Computed values

compound	space group	case	method	result
MnRuCoSn	F-43m	-	LDA	electronic DOS in a window of about ±0.4 eV centered on the Fermi energy 0.767 states/eV per atom; spin polarization near the Fermi level 67.38 %; largest atomic spin magnetic moment 2.989 Bohr magnetons
(110) ScPdNiGa surface	F-43m	8.7 Å film	r2SCAN	surface energy 1.33 J/m²
Ba2SrPd4Bi3	C222	-	PBEsol	electronic DOS in a window of about ±0.4 eV centered on the Fermi energy 0.489 states/eV per atom
lithium niobite (LiNbO2)	-	Si-on-O substitution, 1 in 16	PBEsol	computed largest Eg near the Fermi energy 1.198 eV; computed energy gap between occupied and unoccupied states 0.031 eV